Computed values

SnGe$_{3}$ (space group P3m1), (11$\bar{2}$0) face, film thickness: 8.3 Å, termination: H / DFT-PBEsol / ionization potential 4.64 eV
MnPdGe, (10$\bar{1}$0)-oriented slab, approximately 10 Å thick, with Pt on the outermost Pd sites / DFT-PBEsol / calculated band gap 0.00 eV
In2AlGaSe2Te2 (space group Pm), sheet, 1 layer / PBE+D3(BJ) / electron effective mass 0.19 m_e
Cd$_{3}$Zn$_{2}$S$_{3}$Se$_{2}$ (space group R3m) / Stillinger-Weber (force field) (remark: without LO-TO splitting) / highest zone-center phonon 426 cm-1